Task: estimate the a collision-limit estimate on PBE0-D3(BJ) result for the gas-phase reaction SbBr → Sb + Br (remark: not checked against measurements).
Answer: log10 of an upper bound on the high-pressure rate constant in s⁻¹ (200 °C) -14.4, log10 of an upper bound on the high-pressure rate constant in s⁻¹ (300 °C) -9.4 and log10 of an upper bound on the high-pressure rate constant in s⁻¹ (400 °C) -5.9

Q: What does a collision-limit estimate on ωB97M(2)//PBE0-D3(BJ) give for the gas-phase reaction Sc(iPr)3 → Sc(iPr)2 + iPr (remark: not checked against measurements)?
A: The log10 of an upper bound on the high-pressure rate constant in s⁻¹ (200 °C) is -9.5, the log10 of an upper bound on the high-pressure rate constant in s⁻¹ (300 °C) is -4.4 and the log10 of an upper bound on the high-pressure rate constant in s⁻¹ (400 °C) is -0.8.

Task: estimate the a collision-limit estimate on r2SCAN-D4//PBE0-D3(BJ) result for the gas-phase reaction Zr(GeH3)Cl3 → ZrCl3 + GeH3 (remark: not checked against measurements).
Answer: log10 of an upper bound on the high-pressure rate constant in s⁻¹ (200 °C) -6.3, log10 of an upper bound on the high-pressure rate constant in s⁻¹ (300 °C) -2.1 and log10 of an upper bound on the high-pressure rate constant in s⁻¹ (400 °C) 0.9

Task: estimate the a collision-limit estimate on CCSD(T)//PBE0-D3(BJ) result for the gas-phase reaction PbH3 → PbH2 + H (remark: not checked against measurements).
Answer: log10 of an upper bound on the high-pressure rate constant in s⁻¹ (200 °C) 1.5, log10 of an upper bound on the high-pressure rate constant in s⁻¹ (300 °C) 4.1 and log10 of an upper bound on the high-pressure rate constant in s⁻¹ (400 °C) 5.8

Task: estimate the a collision-limit estimate on ωB97M-V//PBE0-D3(BJ) result for the gas-phase reaction Sb(NH2)3 → Sb(NH2)2 + NH2 (remark: not checked against measurements).
Answer: log10 of an upper bound on the high-pressure rate constant in s⁻¹ (200 °C) -13.2, log10 of an upper bound on the high-pressure rate constant in s⁻¹ (300 °C) -7.7 and log10 of an upper bound on the high-pressure rate constant in s⁻¹ (400 °C) -3.9

Q: What does a collision-limit estimate on CCSD(T)//PBE0-D3(BJ) give for the gas-phase reaction GaBr2 → GaBr + Br (remark: not checked against measurements)?
A: The log10 of an upper bound on the high-pressure rate constant in s⁻¹ (200 °C) is 0.1, the log10 of an upper bound on the high-pressure rate constant in s⁻¹ (300 °C) is 2.7 and the log10 of an upper bound on the high-pressure rate constant in s⁻¹ (400 °C) is 4.6.

Task: estimate the a collision-limit estimate on ωB97M-V//PBE0-D3(BJ) result for the gas-phase reaction SbCl2(OSiMe3) → SbCl2 + OSiMe3 (remark: not checked against measurements).
Answer: log10 of an upper bound on the high-pressure rate constant in s⁻¹ (200 °C) -21.6, log10 of an upper bound on the high-pressure rate constant in s⁻¹ (300 °C) -14.4 and log10 of an upper bound on the high-pressure rate constant in s⁻¹ (400 °C) -9.3

Q: What does a collision-limit estimate on ωB97M(2)//PBE0-D3(BJ) give for the gas-phase reaction SO2Cl2 → SOCl2 + O (remark: not checked against measurements)?
A: The log10 of an upper bound on the high-pressure rate constant in s⁻¹ (200 °C) is -25.1, the log10 of an upper bound on the high-pressure rate constant in s⁻¹ (300 °C) is -17.5 and the log10 of an upper bound on the high-pressure rate constant in s⁻¹ (400 °C) is -12.2.

Q: What does a collision-limit estimate on CCSD(T)//PBE0-D3(BJ) give for the gas-phase reaction BF(OH)2 → B(OH)2 + F (remark: not checked against measurements)?
A: The log10 of an upper bound on the high-pressure rate constant in s⁻¹ (200 °C) is -60.3, the log10 of an upper bound on the high-pressure rate constant in s⁻¹ (300 °C) is -46.8 and the log10 of an upper bound on the high-pressure rate constant in s⁻¹ (400 °C) is -37.3.

Q: What does a collision-limit estimate on r2SCAN-D4//PBE0-D3(BJ) give for the gas-phase reaction LaCl2(SMe) → LaCl2 + SMe (remark: not checked against measurements)?
A: The log10 of an upper bound on the high-pressure rate constant in s⁻¹ (200 °C) is -21.6, the log10 of an upper bound on the high-pressure rate constant in s⁻¹ (300 °C) is -14.7 and the log10 of an upper bound on the high-pressure rate constant in s⁻¹ (400 °C) is -9.8.

Q: What does a collision-limit estimate on ωB97M(2)//PBE0-D3(BJ) give for the gas-phase reaction AlH3(NHMe2) → AlH3 + HNMe2 (remark: not checked against measurements)?
A: The log10 of an upper bound on the high-pressure rate constant in s⁻¹ (200 °C) is 2.6, the log10 of an upper bound on the high-pressure rate constant in s⁻¹ (300 °C) is 5.2 and the log10 of an upper bound on the high-pressure rate constant in s⁻¹ (400 °C) is 6.9.

Task: estimate the a collision-limit estimate on PBE0-D3(BJ) result for the gas-phase reaction Hf(NiPr2)4 → Hf(NiPr2)3 + NiPr2 (remark: not checked against measurements; the functionals disagree widely).
Answer: log10 of an upper bound on the high-pressure rate constant in s⁻¹ (200 °C) -15.6, log10 of an upper bound on the high-pressure rate constant in s⁻¹ (300 °C) -9.1 and log10 of an upper bound on the high-pressure rate constant in s⁻¹ (400 °C) -4.5

Q: What does a collision-limit estimate on ωB97M-V//PBE0-D3(BJ) give for the gas-phase reaction PCl2(NMe2) → PCl2 + NMe2 (remark: not checked against measurements)?
A: The log10 of an upper bound on the high-pressure rate constant in s⁻¹ (200 °C) is -14.4, the log10 of an upper bound on the high-pressure rate constant in s⁻¹ (300 °C) is -8.5 and the log10 of an upper bound on the high-pressure rate constant in s⁻¹ (400 °C) is -4.4.

Q: What does a collision-limit estimate on ωB97M-V//PBE0-D3(BJ) give for the gas-phase reaction NiCl2(cod) → NiCl2 + cod (cod: 1,5-cyclooctadiene) (remark: not checked against measurements; unsure, as CCSD(T) disagrees; a ground state's spin is unsure)?
A: The log10 of an upper bound on the high-pressure rate constant in s⁻¹ (200 °C) is 5.2, the log10 of an upper bound on the high-pressure rate constant in s⁻¹ (300 °C) is 7.5 and the log10 of an upper bound on the high-pressure rate constant in s⁻¹ (400 °C) is 9.1.

Task: estimate the a collision-limit estimate on ωB97M-V//PBE0-D3(BJ) result for the gas-phase reaction IrCp(CO)(PH3) → IrCp(PH3) + CO (remark: not checked against measurements; a species has a lower, rearranged form).
Answer: log10 of an upper bound on the high-pressure rate constant in s⁻¹ (200 °C) -11.9, log10 of an upper bound on the high-pressure rate constant in s⁻¹ (300 °C) -6.6 and log10 of an upper bound on the high-pressure rate constant in s⁻¹ (400 °C) -2.9

Q: What does a collision-limit estimate on ωB97M-V//PBE0-D3(BJ) give for the gas-phase reaction SnMe(NH2)3 → Sn(NH2)3 + Me (remark: not checked against measurements)?
A: The log10 of an upper bound on the high-pressure rate constant in s⁻¹ (200 °C) is -12.5, the log10 of an upper bound on the high-pressure rate constant in s⁻¹ (300 °C) is -7.2 and the log10 of an upper bound on the high-pressure rate constant in s⁻¹ (400 °C) is -3.5.

Task: estimate the a collision-limit estimate on ωB97M-V//PBE0-D3(BJ) result for the gas-phase reaction Mo(NtBu)2Cl2 → Mo(NtBu)2Cl + Cl (remark: not checked against measurements).
Answer: log10 of an upper bound on the high-pressure rate constant in s⁻¹ (200 °C) -26.5, log10 of an upper bound on the high-pressure rate constant in s⁻¹ (300 °C) -18.7 and log10 of an upper bound on the high-pressure rate constant in s⁻¹ (400 °C) -13.3

Q: What does a collision-limit estimate on ωB97M-V//PBE0-D3(BJ) give for the gas-phase reaction SiEt4 → SiEt3 + Et (remark: not checked against measurements)?
A: The log10 of an upper bound on the high-pressure rate constant in s⁻¹ (200 °C) is -20.7, the log10 of an upper bound on the high-pressure rate constant in s⁻¹ (300 °C) is -13.4 and the log10 of an upper bound on the high-pressure rate constant in s⁻¹ (400 °C) is -8.3.

Task: estimate the a collision-limit estimate on CCSD(T)//PBE0-D3(BJ) result for the gas-phase reaction ReCl → Re + Cl (remark: not checked against measurements; a ground state's spin is unsure).
Answer: log10 of an upper bound on the high-pressure rate constant in s⁻¹ (200 °C) -16.8, log10 of an upper bound on the high-pressure rate constant in s⁻¹ (300 °C) -11.4 and log10 of an upper bound on the high-pressure rate constant in s⁻¹ (400 °C) -7.5

Q: What does a collision-limit estimate on PBE0-D3(BJ) give for the gas-phase reaction SiH2(OMe2) → SiH2 + Me2O (remark: not checked against measurements)?
A: The log10 of an upper bound on the high-pressure rate constant in s⁻¹ (200 °C) is 7.3, the log10 of an upper bound on the high-pressure rate constant in s⁻¹ (300 °C) is 9.0 and the log10 of an upper bound on the high-pressure rate constant in s⁻¹ (400 °C) is 10.1.

Task: estimate the a collision-limit estimate on ωB97M(2)//PBE0-D3(BJ) result for the gas-phase reaction SiH3(NEtMe) → SiH3 + NEtMe (remark: not checked against measurements).
Answer: log10 of an upper bound on the high-pressure rate constant in s⁻¹ (200 °C) -22.8, log10 of an upper bound on the high-pressure rate constant in s⁻¹ (300 °C) -15.6 and log10 of an upper bound on the high-pressure rate constant in s⁻¹ (400 °C) -10.5

Q: What does a collision-limit estimate on CCSD(T)//PBE0-D3(BJ) give for the gas-phase reaction ZnMeBr → ZnMe + Br (remark: not checked against measurements)?
A: The log10 of an upper bound on the high-pressure rate constant in s⁻¹ (200 °C) is -28.6, the log10 of an upper bound on the high-pressure rate constant in s⁻¹ (300 °C) is -20.8 and the log10 of an upper bound on the high-pressure rate constant in s⁻¹ (400 °C) is -15.2.

Task: estimate the a collision-limit estimate on CCSD(T)//PBE0-D3(BJ) result for the gas-phase reaction SiEt(NMe2)3 → SiEt(NMe2)2 + NMe2 (remark: not checked against measurements).
Answer: log10 of an upper bound on the high-pressure rate constant in s⁻¹ (200 °C) -24.6, log10 of an upper bound on the high-pressure rate constant in s⁻¹ (300 °C) -16.8 and log10 of an upper bound on the high-pressure rate constant in s⁻¹ (400 °C) -11.3

Task: estimate the a collision-limit estimate on r2SCAN-D4//PBE0-D3(BJ) result for the gas-phase reaction SbBr2 → SbBr + Br (remark: not checked against measurements).
Answer: log10 of an upper bound on the high-pressure rate constant in s⁻¹ (200 °C) -14.2, log10 of an upper bound on the high-pressure rate constant in s⁻¹ (300 °C) -9.1 and log10 of an upper bound on the high-pressure rate constant in s⁻¹ (400 °C) -5.4

Task: estimate the a collision-limit estimate on PBE0-D3(BJ) result for the gas-phase reaction MoCl(NH2)4 → MoCl(NH2)3 + NH2 (remark: not checked against measurements; a ground state's spin is unsure).
Answer: log10 of an upper bound on the high-pressure rate constant in s⁻¹ (200 °C) -9.5, log10 of an upper bound on the high-pressure rate constant in s⁻¹ (300 °C) -4.5 and log10 of an upper bound on the high-pressure rate constant in s⁻¹ (400 °C) -1.1

Task: estimate the a collision-limit estimate on PBE0-D3(BJ) result for the gas-phase reaction Hf(NH2)2(NMe2)2 → Hf(NH2)2(NMe2) + NMe2 (remark: not checked against measurements).
Answer: log10 of an upper bound on the high-pressure rate constant in s⁻¹ (200 °C) -21.2, log10 of an upper bound on the high-pressure rate constant in s⁻¹ (300 °C) -14.1 and log10 of an upper bound on the high-pressure rate constant in s⁻¹ (400 °C) -9.2

Q: What does a collision-limit estimate on r2SCAN-D4//PBE0-D3(BJ) give for the gas-phase reaction Ga(SiH3)3 → Ga(SiH3)2 + SiH3 (remark: not checked against measurements)?
A: The log10 of an upper bound on the high-pressure rate constant in s⁻¹ (200 °C) is -10.7, the log10 of an upper bound on the high-pressure rate constant in s⁻¹ (300 °C) is -5.8 and the log10 of an upper bound on the high-pressure rate constant in s⁻¹ (400 °C) is -2.3.

Task: estimate the a collision-limit estimate on ωB97M(2)//PBE0-D3(BJ) result for the gas-phase reaction FeCpMe(CO)2 → FeCpMe(CO) + CO (remark: not checked against measurements; far from the other functionals).
Answer: log10 of an upper bound on the high-pressure rate constant in s⁻¹ (200 °C) -11.6, log10 of an upper bound on the high-pressure rate constant in s⁻¹ (300 °C) -6.2 and log10 of an upper bound on the high-pressure rate constant in s⁻¹ (400 °C) -2.4

Q: What does a collision-limit estimate on ωB97M-V//PBE0-D3(BJ) give for the gas-phase reaction MgCl(SMe) → MgCl + SMe (remark: not checked against measurements)?
A: The log10 of an upper bound on the high-pressure rate constant in s⁻¹ (200 °C) is -17.3, the log10 of an upper bound on the high-pressure rate constant in s⁻¹ (300 °C) is -11.3 and the log10 of an upper bound on the high-pressure rate constant in s⁻¹ (400 °C) is -7.0.

Task: estimate the a collision-limit estimate on ωB97M(2)//PBE0-D3(BJ) result for the gas-phase reaction [GaMe2(OMe)]2 → 2 GaMe2(OMe) (remark: not checked against measurements).
Answer: log10 of an upper bound on the high-pressure rate constant in s⁻¹ (200 °C) -0.6, log10 of an upper bound on the high-pressure rate constant in s⁻¹ (300 °C) 2.9 and log10 of an upper bound on the high-pressure rate constant in s⁻¹ (400 °C) 5.4

Q: What does a collision-limit estimate on r2SCAN-D4//PBE0-D3(BJ) give for the gas-phase reaction Ir(acac)(CO)2 → Ir(CO)2 + acac (acac: acetylacetonato) (remark: not checked against measurements; spin-orbit coupling is treated only roughly)?
A: The log10 of an upper bound on the high-pressure rate constant in s⁻¹ (200 °C) is -28.7, the log10 of an upper bound on the high-pressure rate constant in s⁻¹ (300 °C) is -20.1 and the log10 of an upper bound on the high-pressure rate constant in s⁻¹ (400 °C) is -14.1.

Task: estimate the a collision-limit estimate on ωB97M(2)//PBE0-D3(BJ) result for the gas-phase reaction BF3(NMe3) → BF3 + NMe3 (remark: not checked against measurements).
Answer: log10 of an upper bound on the high-pressure rate constant in s⁻¹ (200 °C) 5.4, log10 of an upper bound on the high-pressure rate constant in s⁻¹ (300 °C) 7.7 and log10 of an upper bound on the high-pressure rate constant in s⁻¹ (400 °C) 9.3